Simulation summary

Crystal & Space group & Case & Method & Frequency below which heat is carried (50%) [cm-1] & Frequency below which heat is carried (90%) [cm-1] \\
\hline
CuCo4GaS8 & F-43m & at 300 K & r2SCAN & 67 & 159 \\
Ba5TeS4 & C2/m & at 600 K & r²SCAN+rVV10 & 33 & 82 \\